DFT (PBE) gives Sb substituting for Se in PbSnSSe in Pmm2 (1 in 8) (remark: doubtful) a substitution energy E_sub of 1.43 eV.
DFT (PBEsol) gives Zn4Te2SSe in Amm2 an electron band mass of 0.11 m0.
DFT (PBEsol) predicts that the (11-20) Cd2SSe surface in P3m1 (film thickness 8.4 Å) has an E_surf of 0.33 J m⁻².
DFT (PBE) gives ZrSnGe2O8 in P-1 an E_form of -1.94 eV per atom.
MACE-MPA-0+D3(BJ) (machine-learned potential) gives MgZn5O6 in Cm an E_form of -1.79 eV per atom.
DFT (PBE) gives the (001) Ti2NbN3 surface in Immm (film thickness 18.3 Å) a mean nearest-neighbour distance of 2.106 angstrom, a z_max − z_min of the slab's atomic positions of 16.81 angstrom and a shortest interatomic contact of 2.010 angstrom.
r2SCAN+rVV10 gives Li4SeSO8 in P-1 an electron band mass of 1.00 m0.
DFT (LDA) predicts that the (100) alpha-PbO2-type germanium(IV) oxide surface in Pbcn (film thickness 8.7 Å) has a valence band maximum below the vacuum level of 8.66 eV.